{"formula": "(010) orthorhombic calcium chloride surface", "sg": "Pnnm", "case": "16.2-Å-thick slab", "xc": "PET-OMat-S (machine-learned potential)", "surface formation energy [J/m2]": 0.24}
{"formula": "(11-20) wurtzite aluminum nitride surface", "sg": "P6₃mc", "case": "9.4-Å-thick slab", "xc": "PBE", "remark": "doubtful: it includes the strain energy of another functional's geometry", "surface formation energy [J/m2]": 2.46}
{"formula": "Al2CS", "sg": "P3m1", "case": "(11-20) surface, 3.5 Å film", "xc": "LDA", "remark": "doubtful: it includes the strain energy of another functional's geometry", "surface formation energy [J/m2]": 1.10}
{"formula": "(110) TiHfN₂ surface", "sg": "P4/mmm", "case": "8.7-Å-thick slab", "xc": "r²SCAN", "remark": "doubtful: it includes the strain energy of another functional's geometry", "surface formation energy [J/m2]": 1.54}
{"formula": "(111) L12 Ni₃Pt surface", "case": "8.4-Å-thick slab", "xc": "PBE", "surface formation energy [J/m2]": 1.75}
{"formula": "(100) FeMnGe₄ surface", "sg": "I422", "case": "8.8-Å-thick slab", "xc": "PBEsol", "surface formation energy [J/m2]": 1.71}
{"formula": "Cu", "sg": "Fm-3m", "case": "(110) surface, 7.5 Å film", "xc": "PBE", "surface formation energy [J/m2]": 1.93, "observed": "Cu (Fm-3m): mean surface energy = 1.78 J/m²"}
{"formula": "α-Ga2O3", "sg": "R-3c", "case": "(0001) surface, 9.0 Å film", "xc": "rSCAN", "remark": "doubtful: it includes the strain energy of another functional's geometry", "surface formation energy [J/m2]": 1.50}
{"formula": "(110) In₄Au surface", "sg": "Ccce", "case": "5.6-Å-thick slab", "xc": "PET-OMat-S (machine-learned potential)", "surface formation energy [J/m2]": 0.35}
{"formula": "(110) WTaO₄ surface", "sg": "I4₁md", "case": "4.9-Å-thick slab", "xc": "PBE", "remark": "doubtful: it includes the strain energy of another functional's geometry", "surface formation energy [J/m2]": 1.41}
{"formula": "(100) InB₂P₃ surface", "sg": "Imm2", "case": "3.4-Å-thick slab", "xc": "PET-OMAD-S (machine-learned potential)", "surface formation energy [J/m2]": 0.87}
{"formula": "(100) Sr₂K₅As₃ surface", "sg": "I4/mmm", "case": "5.4-Å-thick slab", "xc": "PET-OMat-S+D3(BJ) (machine-learned potential)", "surface formation energy [J/m2]": 0.38}
{"formula": "(100) CoMo₂S₄ surface", "sg": "C2/m", "case": "16.9-Å-thick slab", "xc": "PBE", "surface formation energy [J/m2]": 2.28}
{"formula": "(110) zinc-blende indium bismuthide surface", "case": "9.7-Å-thick slab", "xc": "WC", "surface formation energy [J/m2]": 0.34}
{"formula": "(110) tetragonal barium peroxide surface", "sg": "I4/mmm", "case": "16.0-Å-thick slab", "xc": "PET-MAD-S 1.6+D3(BJ) (machine-learned potential)", "surface formation energy [J/m2]": 0.64}
{"formula": "CuS (copper(II) sulfide)", "sg": "Cmcm", "case": "(001) slab, 5.3-Å-thick slab", "xc": "PBE", "remark": "doubtful: it includes the strain energy of another functional's geometry", "surface formation energy [J/m2]": 0.39}
{"formula": "(0001) ZnPd₃ surface", "sg": "P6₃/mmc", "case": "9.0-Å-thick slab", "xc": "PET-OMAD-S (machine-learned potential)", "surface formation energy [J/m2]": 1.45}
{"formula": "(010) NiCoGe₂ surface", "sg": "Pmn2₁", "case": "16.0-Å-thick slab", "xc": "PBE", "surface formation energy [J/m2]": 2.09}
{"formula": "(110) Al₃Co surface", "sg": "P4/mmm", "case": "9.7-Å-thick slab", "xc": "PBE", "surface formation energy [J/m2]": 1.61}
{"formula": "(10-10) δ′-niobium nitride surface", "sg": "P6₃/mmc", "case": "7.8-Å-thick slab", "xc": "SevenNet-l3i5 (machine-learned potential)", "surface formation energy [J/m2]": 1.97}
{"formula": "(010) ZnCd₂S₂Se surface", "sg": "Imm2", "case": "6.1-Å-thick slab", "xc": "PBEsol", "surface formation energy [J/m2]": 0.47}
{"formula": "(110) tetragonal tungsten disilicide surface", "case": "6.8-Å-thick slab", "xc": "PBE", "remark": "doubtful: it includes the strain energy of another functional's geometry", "surface formation energy [J/m2]": 2.31}
{"formula": "InGaAlAs3", "sg": "P3m1", "case": "(11-20) surface, 4.1 Å film", "xc": "PET-OMat-S (machine-learned potential)", "surface formation energy [J/m2]": 0.44}
{"formula": "WN (tungsten mononitride)", "sg": "P6₃mc", "case": "(10-10) slab, 10.0-Å-thick slab", "xc": "PBEsol", "surface formation energy [J/m2]": 1.37}